Calculated properties

titanium substituting for hafnium near the interface of amorphous HfO2 on amorphous SiO2, 7-coordinated site (all O) in amorphous HfO2, 0.4 Å away from interface 2 by r2SCAN (remark: one site in one model; a metastable level in HSE06; the glass itself may hold the carrier; includes a wider rearrangement of the stack; not converged with the cell's size; the same calculation in HSE06 missed its lab check) → Et − Ev (-2/-3), a-HfO2 3.74 eV
amorphous In-Ga-Zn oxide (In:Ga:Zn = 5:1:6), Zn atom (bonded to 5 O; 2.47 Å from the defect) at an O vacancy holding two H (charge +2; as one H on metal and a hydroxyl; the missing O was bonded to 2 In and 1 Ga; nearest metals Ga at 1.7 Å, In at 2.1 Å, Zn at 3.2 Å, In at 3.3 Å and Zn at 3.4 Å) by r2SCAN (remark: such values missed their lab check; a learned potential made the glass) → ⁶⁷Zn NQCC (C_Q) -21.9 MHz, asymmetry parameter of the nuclear quadrupole interaction 0.43
hydroxylated α-Al2O3(0001) slab with 15.3 bridging OH per nm² of surface, ordered monolayer of the silanetriol C8H20O3Si (O-H* + R-Si(OH)3 → O-Si(OH)2R* + H2O, R = octyl) by rev-vdW-DF2 (remark: this kind of calculation missed its lab check; the silanes aren't cross-linked) → surface coverage giving the lowest energy per molecule, out of 3.41 and 5.11 3.41 molecules/nm²
the gas-phase reaction AlH2(CH3) → AlH + CH4 by rev-vdW-DF2//PBE0-D3(BJ) (remark: the same calculation in ωB97M-V missed its lab check on main-group barriers) → activation enthalpy ΔH‡ at 298 K, one step 267.7 kJ/mol
Hf0.5Zr0.5O2 with the monoclinic P21/c structure and dual cation substitution by Y (6.25%) and Ta (6.25%), film constrained in plane to the (001) net of the polar phase, biaxially strained by +2%, own lowest-energy orientation, alloy modeled by one Hf14Zr14Y2Ta2O64 SQS by r2SCAN (remark: not checked against measurements) → average clamped static dielectric constant 19.4, strain-clamped static permittivity along the film normal, with both the long axis and the twofold axis in the plane of the film 22.1, ε∞ (mean) 4.69, lowest principal low-frequency permittivity at constant strain, electronic plus ionic 16.2, intermediate principal static dielectric constant at constant strain 19.9, maximum principal static dielectric constant, strain-clamped 22.2
NO/Al3Ti(110) (Al-terminated) by rev-vdW-DF2 (remark: this method missed its lab check) → E_ads (negative if bound) -3.09 eV, formation energy relative to NH3(g), H2O(g) and H2(g) 1.13 eV
hexagonal cobalt metal (P63/mmc, hexagonal), Co-site Ge at an ⟨a⟩ edge dislocation of the prismatic slip system, b = 1/3⟨11-20⟩, line direction [0001], slip plane (1-100), one defect per 8.2 Å of dislocation line by RPBE → Ge nearest-neighbour distance in bulk 2.54 angstrom, q_Löwdin(Ge), bulk -0.81 e, Hirshfeld μ(Ge), bulk site 0.10 μ_B
(0001) face of beta-Si3N4 bearing 6.0 NH2 and 6.0 NH species per square nanometre, surface N atom (bonded to H and Si, and to Si of the adsorbate; donating an H bond to N; level with the adsorbate-free surface's top heavy atom) beside the adsorbed product of the step N-H* + Si2Cl6 → N-Si(SiCl3)Cl2* + HCl (SiCl3 = trichlorosilyl), adsorption density 0.67 nm⁻² by PBEsol ΔSCF on r²SCAN+rVV10 geometries (remark: its lab check passed, but had no case like this; the product may have lower forms) → nitrogen 1s ionisation energy referred to the adsorbate-free surface's vacuum level after calibration against a single measured line 401.80 eV, EB(N 1s) − EB(substrate N 1s) 1.25 eV
amorphous oxide with a metal composition of In:Ga:Zn = 2:1:1, O atom (bonded to 2 In, 1 Ga and 1 Zn; 3.46 Å from the defect) at an O vacancy (charge +2; the missing O was bonded to 1 In and 2 Ga; nearest metals In at 2.1 Å, Ga at 2.6 Å, Ga at 2.7 Å, Zn at 3.2 Å and In at 3.3 Å) by HSE06 on r²SCAN geometries (remark: such values missed their lab check; a learned potential made the glass) → ¹⁷O quadrupole coupling C_Q (eQV_zz/h) -2.63 MHz
the transition state of the gas-phase silylation Ru(EtCp)(dmpd) + SiH4 → Ru(SiH3)(dmpd) + EtCpH, singlet path; EtCpH: 1-ethylcyclopentadiene, dmpd: 2,4-dimethylpentadienyl by ωB97X-D3(BJ) → length of the developing hydrogen–carbon bond 1.69 angstrom, Mayer bond order of the developing hydrogen–carbon bond 0.31
4H-carborundum, Cl_C–O_i center, 4H polytype, charge +3, C1 symmetry, local vibrational mode: the only one, an asymmetric C-O-Si stretch by PBEsol at r²SCAN's lattice (remark: the structure may be metastable in r2SCAN) → harmonic frequency 1178 cm-1
amorphous InGaZnO4 (cooled at 270 K/ps), Ga atom (bonded to 4 O at 1.79 to 1.97 Å), defect-free, quenched sample 7 by r²SCAN with semicore states (remark: such values missed their lab check; a learned potential made the glass; the sign means little, as η is near 1) → ⁷¹Ga quadrupolar coupling constant C_Q -32.3 MHz
WSi2 film grown by thermal ALD from sequential W(CO)6 and SiH4 exposures, in that order, on Si-terminated tetragonal-phase WSi2(112), doses: 10 Pa for 2 s then 100 Pa for 10 s, with 5 s purges by a mean-field microkinetic model on r²SCAN+rVV10//rev-vdW-DF2 (worse than guessing on published processes) (remark: this model missed its lab check; growth from the precursor alone may be false; the model has no sink for the precursor's carbon, so any that stays limits growth; saturation is unsure, as dense layers rebuild the surface; unlimited, CVD-like growth from an endless supply of gas, with solid SiC favoured) → net Si GPC at 300 °C 2.5 atoms/nm², net W GPC at 300 °C 1.2 atoms/nm²
the gas-phase dissociative electron attachment e⁻ + B(OEt)2 → B(OEt)⁻ (as loosely held pieces) + OEt by B2GP-PLYP-D3(BJ)//ωB97X-D3(BJ) (remark: not checked against measurements; a structure keeps a stray imaginary mode) → reaction threshold energy from thermochemistry at 0 K 2.76 eV
Cu (111), bare, ethanol adsorbed, A = 0.88 nm² per cell by rev-vdW-DF2//r²SCAN+rVV10 (remark: this method missed its lab check on desorption) → adsorption energy of the intact molecule, negative when bound -0.46 eV
orthorhombic dinickel silicide (Pnma, orthorhombic), Ni-rich by 0.2 at.% by RPBE + dilute-defect thermodynamics (remark: the same calculation in r2SCAN missed its lab check on diffusion in compounds; a lower path may exist) → effective activation energy of Si vacancy diffusion along the c axis at 300 °C (formation + migration) 2.50 eV, Q_eff ∥ c (300 °C, Ni antisite-vacancy pair, formation + migration) 2.46 eV, effective diffusion activation energy parallel to c at 300 °C, divacancy mechanism, including formation and migration terms 2.23 eV
Si2H6* → SiH3SiH2* + H* on Ru(0001) precovered with 11.8 Si/nm², in-plane cell area 1.02 nm² by harmonic transition-state theory on r²SCAN+rVV10//rev-vdW-DF2 (remark: the same calculation in rev-vdW-DF2 missed its lab check on clean surfaces' barriers; the layer has a lower arrangement that the search missed) → log₁₀ of the forward rate constant kf (s⁻¹) at 200 °C 11.4, log₁₀ of the forward rate constant kf (s⁻¹) at 300 °C 11.5, log₁₀ of the forward rate constant kf (s⁻¹) at 400 °C 11.5, log10 of the reactive uptake coefficient per gas-surface collision at T = 300 °C -0.7
Cl/Si(100)-(2×1) at one Cl per dimer atom, inhibitor layer of butanethiol (bound by BuSH + Cl* → C4H9S* + HCl), A = 1.18 nm² per cell by rev-vdW-DF2//r²SCAN+rVV10 (remark: r2SCAN+rVV10 missed its lab check on layers' densities and losses; the full layer is unfavourable at 200 °C and 100 Pa; this layer may not form) → coverage at saturation, defined by site exhaustion or by further molecules gaining over 0.5 eV less than the first 6.8 molecules per nm²
Cl-covered Ni(111) at a coverage of 14.4 Cl atoms/nm², starting from the clean surface, surface area of 0.62 nm² per cell by r²SCAN+rVV10 (remark: a rebuilt layer, which a real surface needn't reach; from a provisional projection; its electronic state is in doubt) → bond-averaged Cl–Ni ICOHP for added Cl with 3-fold Ni coordination and at least one bonded Ni more than 0.6 Å above it -1.57 eV, average Cl-Ni bond order (ICOBI) for added Cl bonded to 3 Ni (at least one of them more than 0.6 Å above the Cl) 0.23
In-doped 4H-SiC (P6₃mc, 1.0×10²¹ cm⁻³, 2.08% of C sites substituted), dopants: neutral and periodic, site: hexagonal, neighbors: 4 Si, lattice: undoped r2SCAN, site symmetry: 3m, SOC: off by LAK on r²SCAN geometries (remark: not checked against measurements; another form is close in energy, and other methods may prefer it) → band velocity relative to the undoped band's (corrected for the array's band folding, valence band, at the level that one hole per dopant would reach) 0.82, unfolded VB spectral weight retention at the one-hole-per-dopant level 78 %, share of the band on In (valence band, at the level that one hole per dopant would reach) 0.7 %, share of the band on the replaced atom before doping (valence band, at the level that one hole per dopant would reach) 1.6 %
N on O's site in amorphous Ga-Zn oxide (Ga:Zn = 2:1), at an O site originally bonded to Ga at 1.85 Å, Ga at 2.03 Å, Zn at 2.12 Å, Zn at 2.15 Å by HSE06 (relaxed in HSE06) (remark: a learned potential made the glass; not checked against measurements, and a related check on crystals missed; one site in one model; includes a lasting rearrangement of the glass) → (+/0) defect level below the bottom of the conduction band 1.02 eV, (+/-) defect level above the top of the valence band 1.63 eV, (+/0) defect level above the top of the valence band 1.87 eV
alpha-quartz silicon(IV) oxide (P3221, trigonal), V_Si–H_i center, charge -2, spin 1/2, about C1 symmetry, nucleus: Si with 5 O at 1.63 to 1.87 Å, 1.64 Å from the atom with the most spin by DD-PBE0 on HSE06 geometries (remark: the isotropic part lacks core polarization) → isotropic ²⁹Si hyperfine parameter A_iso 51.6 MHz, A_dip(²⁹Si) (A∥ = A_iso + 2A_dip) -0.99 MHz
polycrystalline NiAl (CsCl prototype) BEOL interconnect line with a 1 nm non-conducting liner, trench twice as deep as wide, 295 K, diffuse walls, grain length a third of the conductor's width by PBEsol + a Boltzmann-Landauer line model (remark: not checked against measurements; some of the line model's inputs missed their lab checks; the grain boundaries' resistance may not be converged; the grain boundaries' resistance may depend on the cell) → resistance per length, 12 nm wide trench 1420 Ω/μm
aqueous-phase ligand exchange [Co(HO2)(H2O)5]²⁺ + HO2⁻ → [Co(H2O2)(O2)(H2O)4]⁺ + H2O, ligand, in any protonation state: peroxide by ωB97M-V/SMD//B3LYP-D4 with no outer waters (remark: this method missed its lab check; the method's mean absolute error on like measurements is 8.1 log units; a ligand is largely a radical, so the oxidation state is only formal) → common logarithm of the equilibrium binding constant at 25 °C 19.9, standard free energy of reaction (ΔG°_r, 25 °C) -113.5 kJ/mol
gaseous Rh(CO)(CNMe), name: carbonyl(methyl isocyanide)rhodium by binary-encounter-Bethe (BEB) theory on Hartree-Fock orbitals with an ωB97M-V threshold (remark: not checked against measurements; Hartree-Fock's electronic state may differ from DFT's) → total electron-impact ionization cross section at the peak 14.6 Å², electron energy at the ionization cross section maximum 82 eV
Sn(OH)(H2O)3⁺ (aq), distorted seesaw, singlet by B3LYP-D4/C-PCM with no outer waters → Sn–O(hydroxide) bond distance 2.058 angstrom, shortest Sn–O(aqua) bond length 2.362 angstrom, length of the longest tin–water bond 2.512 angstrom
monoclinic (P21/c) HfO2 with Gd on 12.5% of the cation sites, Ce on 6.25% of the cation sites and compensating vacancies on 3.12% of the O sites, stress-free, one quasi-random Hf26Gd4Ce2O62 cell by HSE06 → average clamped static dielectric constant 18.0, lowest principal low-frequency permittivity at constant strain, electronic plus ionic 16.1, intermediate principal static dielectric constant at constant strain 18.0, maximum principal static dielectric constant, strain-clamped 19.9
p(2×2)-O/Ir(111) (0.25 ML, fcc hollow), surface Ir atom (bonded to O and 9 Ir, and to Zn of the adsorbate; 1.2 Å below the adsorbate-free surface's top heavy atom; one of 3 alike) beside reacted ZnEt2 (split into C2H5Zn (on Ir) and C2H5 (on Ir)), adsorption density 0.98 nm⁻² by RPBE ΔSCF on r²SCAN+rVV10 geometries (remark: its lab check passed, but had no case like this; other products may be lower) → Ir 4f7/2 core-level binding energy relative to EF (calibrated against one experimental peak) 60.65 eV, EB(Ir 4f7/2) − EB(substrate Ir 4f7/2) -0.16 eV
amorphous In-Ga-Zn oxide (In:Ga:Zn = 1:3:2), O atom (bonded to 1 In, 1 Ga and 1 Zn; 2.38 Å from the defect) at an O vacancy holding one H (charge -1; as H on metal; the missing O was bonded to 1 In, 1 Ga and 2 Zn; nearest metals Zn at 1.4 Å, Ga at 1.6 Å, Zn at 2.3 Å, In at 2.4 Å and Ga at 3.4 Å) by r2SCAN (remark: such values missed their lab check; a learned potential made the glass; it may ionize in a larger cell; metals trap two of the electrons, and in HSE06 such forms are almost never as stable as charge +1) → ¹⁷O quadrupole coupling C_Q (eQV_zz/h) 5.77 MHz, asymmetry parameter of the nuclear quadrupole interaction 0.49
clean germanium (001) 2×1 surface under an equibiaxial in-plane strain of −1.5%, reaction Si2H6(g) → SiH3* + SiH3* (dissociative adsorption; the two halves go to the two atoms of one dimer) at whichever two nearby dimer atoms give the lowest path (bare Ge and bare Ge), A = 2.48 nm² per surface cell by transition-state theory on r²SCAN+rVV10 (remark: this method missed its lab check on barriers) → log10(rate/s⁻¹) per free site from the gas at 1 Torr, 300 °C -1.8, log10(rate/s⁻¹) per free site from the gas at 1 Torr, 400 °C -1.3, log10(rate/s⁻¹) per free site from the gas at 1 Torr, 500 °C -0.8, log10 k (s⁻¹) for barrier crossing from the adsorbed state, 300 °C 4.8, log10 k (s⁻¹) for barrier crossing from the adsorbed state, 400 °C 5.9, log10 k (s⁻¹) for barrier crossing from the adsorbed state, 500 °C 6.8
gas-phase reaction HN(CH3)2 + SiH(NH2)3 → H2 + Si(NH2)3(N(CH3)2), second reactant: a molecular model of a hydride on nitride; surface modeled: silicon nitride by ωB97X-D3(BJ) → entropy of reaction at 298 K and 1 bar -58.9 J/(mol K), zero-point energy correction to the reaction enthalpy -19.2 kJ/mol
the reaction Ta(NH2)F4* + H* → Ta(NH2)F3* + HF* on N-terminated ε-TaN(10-11) by optB88-vdW//rev-vdW-DF2 (remark: the same calculation in rev-vdW-DF2 missed its lab check; a reactant or product has no intact minimum) → Ea relative to separately adsorbed reactants 2.42 eV